DFT results

| crystal | symmetry | case | functional | remark | result |
|---|---|---|---|---|---|
| TlAgCd2Se2S2 | Fmm2 | - | r²SCAN | - | E<sub>f</sub> -0.5 eV/atom |
| HgZn<sub>2</sub>BeTe<sub>4</sub> | I-42m | - | r2SCAN+rVV10 | - | bulk elastic modulus 52 GPa |
| Na<sub>10</sub>YSb<sub>9</sub>Te<sub>20</sub> | C2/c | - | r2SCAN+rVV10 | - | E<sub>f</sub> -0.6 eV/atom |
| Sc<sub>2</sub>Rh<sub>3</sub>Al<sub>9</sub> | C2/c | - | r²SCAN | - | G-modulus 83 GPa; Young's modulus of elasticity 207 GPa |
| InGa<sub>2</sub>Te<sub>3</sub> | C2/m | - | r2SCAN+rVV10 | - | E<sub>f</sub> -0.4 eV/atom |
| Ta<sub>4</sub>V<sub>2</sub>Re<sub>4</sub>O<sub>29</sub> | C2 | - | G0W0@r2SCAN | - | quasi-particle gap from single-shot GW 3.05 eV |
| MgZr<sub>12</sub>Al<sub>3</sub> | P-6m2 | - | r²SCAN | - | volume per atom 21 Å³ per atom |
| Ni5Pd3 | R-3m | - | r²SCAN | - | net magnetization 0.6 μB/atom |
| In<sub>2</sub>HfI<sub>6</sub> | P2<sub>1</sub>/c | - | r2SCAN+rVV10 | - | net magnetization 0.0 μB/atom |
| La<sub>12</sub>BiMg<sub>3</sub>Al<sub>5</sub>Se<sub>27</sub> | P1 | - | r²SCAN | - | net magnetization 0.0 μB/atom |
| Mg2CrN3 | P-1 | - | r²SCAN | - | theoretical density 4.13 g cm⁻³; decomposition energy (negative if stable) 130 meV atom⁻¹; atomization energy per atom 4.29 eV/atom; density of states at the Fermi energy 0.24 per eV per atom |
| NaAlSe<sub>2</sub> | I4/mcm | - | r²SCAN | - | donor level depth E<sub>C</sub> − E<sub>D</sub> (hydrogenic model) 23.45 meV; orbit radius of a donor electron in the hydrogenic model 24.6 angstrom; effective static dielectric constant seen by a point charge 12.5 |
| Ge<sub>3</sub>Te<sub>2</sub>O<sub>12</sub> | R-3 | - | HSE | - | calculated VBM–CBM gap 1.8 eV |
| NaAlGeSe4 | I-4 | - | r2SCAN+rVV10 | - | G-modulus 8 GPa; Young's modulus of elasticity 22 GPa |
| V<sub>2</sub>CuAl<sub>5</sub> | P4/mmm | - | r²SCAN | - | bulk elastic modulus 128 GPa |
| Ba<sub>2</sub>AlSbTe<sub>2</sub> | Pnma | - | r2SCAN+rVV10 | - | calculated VBM–CBM gap 0.7 eV |
| Pb<sub>4</sub>Mg<sub>2</sub>Nb<sub>3</sub>SbO<sub>20</sub> | Amm2 | - | r²SCAN | - | E<sub>f</sub> -1.9 eV/atom |
| Y<sub>3</sub>BiO<sub>7</sub> | Cmcm | - | r²SCAN | - | calculated VBM–CBM gap 1.9 eV |
| CsAg<sub>2</sub>I<sub>3</sub> | Pnma | - | r2SCAN+rVV10 | - | bulk elastic modulus 14 GPa |
| Hf<sub>3</sub>SnO<sub>8</sub> | Pmmm | - | r²SCAN | - | G-modulus 106 GPa; Young's modulus of elasticity 274 GPa |
| CuTi<sub>8</sub>N<sub>4</sub>S<sub>8</sub> | R-3m | - | r²SCAN | - | E<sub>f</sub> -1.5 eV/atom |
| PrAl3C3 | P-6m2 | (0001) surface | r²SCAN | may be polar | E<sub>surf</sub> 1.8 J/m² |
| Co<sub>3</sub>GeSi<sub>5</sub> | P-3m1 | - | r²SCAN | - | theoretical density 5.60 g cm⁻³; decomposition energy (negative if stable) 52 meV atom⁻¹; atomization energy per atom 4.92 eV/atom; density of states at the Fermi energy 0.33 per eV per atom |
| CaZn2Sb2 | P-3m1 | (10-13) surface | r²SCAN | - | E<sub>surf</sub> 0.5 J/m² |